[TM] Ru2RhAl3 (P-3m1), neutral Ru vacancy, relative to the pure elements, supercell of 36 atoms (remark: doubtful: it includes the strain energy of another functional's geometry): defect formation enthalpy ΔHf = 1.82 eV
[vdW-DF2] CoNi2CuAl4 (P4mm), neutral Ni vacancy (site 2 of 2), 32-atom cell, from the pure elements (remark: doubtful: it includes the strain energy of another functional's geometry): defect formation enthalpy ΔHf = 0.67 eV